Simulation summary

## ZnCu6Ni [P4/mmm, No. 123]
r2SCAN meta-GGA results
shortest Cu–Cu distance: 2.50 Å
dNN(Ni–Cu): 2.51 Å
dNN(Cu–Zn): 2.54 Å

## C2H7N4SBr [P-1, No. 2]
r2SCAN+rVV10 results
dNN(H–N): 1.01 Å
dNN(C–N): 1.32 Å
dNN(C–S): 1.68 Å
dNN(H–Br): 2.32 Å

## RhYC2 [Amm2, No. 38]
r2SCAN meta-GGA results
imaginary dielectric function ε2 (interband only) at 3 eV: 10
imaginary dielectric function ε2 (interband only) at 5 eV: 7.4

## Al6GaAg12 [R-3, No. 148]
r2SCAN meta-GGA results
ΔHf: 0.0 eV per atom

## RuTm3 [Pnma, No. 62]
r2SCAN meta-GGA results
remark: metallic, and in good metals electrons carry most of the heat
Wiedemann–Franz estimate of κe at T = 300 K: 6.6 W/mK
ratio of bulk modulus to shear modulus: 2.13
P-wave velocity VP: 3.35 km/s
speed of sound (transverse waves): 1.80 km/s
vm: 2.01 km/s
characteristic Debye temperature Θ: 205 K
minimum lattice thermal conductivity: 0.45 W/mK

## W3Ta4 [Cm, No. 8]
r2SCAN meta-GGA results
density of states at the Fermi energy: 0.75 per eV per atom

## Nb2TaTe4Se2 [P3m1, No. 156]
r2SCAN+rVV10 results
mean net atomic charge of Ta from Bader analysis: 1.68 e
mean net atomic charge of Nb from Bader analysis: 1.18 e
mean net atomic charge of Te from Bader analysis: -0.58 e
mean net atomic charge of Se from Bader analysis: -0.86 e

## Pt4Ba2Ge3Sb [P-4m2, No. 115]
r2SCAN meta-GGA results
volume: 22 Å3/atom

## SrBa2Na3As2P [Amm2, No. 38]
r2SCAN+rVV10 results
effective electron mass in the a direction: 0.25 m_e
effective electron mass in the b direction: 0.66 m_e
effective electron mass in the c direction: 0.80 m_e

## Pu2BaLi2O7 [I4/mmm, No. 139]
r2SCAN meta-GGA results
total magnetic moment per atom: 0.0 μB per atom

## FrAmCl6 [R-3m]
r2SCAN+rVV10 results
ΔHf: -1.8 eV per atom

## PdNi3Y4 [Pm, No. 6]
r2SCAN meta-GGA results
C44: 25.7 GPa
C55: 27.8 GPa
C66: 36.0 GPa
C15: -3.1 GPa
C25: 0.6 GPa
C35: -0.5 GPa

## WVTa3 [C2/m, No. 12]
r2SCAN meta-GGA results
Vzz at the V nucleus: 0.75 ×10²¹ V/m²
asymmetry parameter η of the V EFG tensor: 0.12
V quadrupolar coupling magnitude: 0.946 MHz
highest NQR transition frequency for V: 0.202 MHz
Vzz at the W nucleus: -0.68 ×10²¹ V/m²
asymmetry parameter η of the W EFG tensor: 0.52

## Ba2Pd4InBi3 [P-4m2]
r2SCAN+rVV10 results
density of states at the Fermi energy: 0.56 per eV per atom

## V3Mo2Cr2 [C2/m]
r2SCAN meta-GGA results
mean V Bader volume: 11.2 Å^3
mean Mo Bader volume: 17.6 Å^3
mean Cr Bader volume: 13.1 Å^3

## Pt6Pd5Co [Immm, No. 71]
r2SCAN meta-GGA results
absolute local spin moment on Co including SOC: 2.33 Bohr magnetons
absolute local spin moment on Pd including SOC: 0.22 Bohr magnetons
absolute local spin moment on Pt including SOC: 0.26 Bohr magnetons
total spin magnetic moment with spin-orbit coupling: 4.80 μB per formula unit